Calculated properties

Q: What does PBEsol give for monoclinic Mo$_5$Ni$_2$Ru$_3$ [Cm, No. 8] (at 2.5 GPa)?
A: The density of states within about 0.2 eV of the Fermi energy is 0.941 states/eV per atom.